r2SCAN, from the optical spectrum gives Hf5N2 (C2/c) a free-carrier plasma energy of 2.25 eV.

r2SCAN predicts that the (0001) face of RbY3S4 (P6_3/mmc) has a WF of 2.05 eV.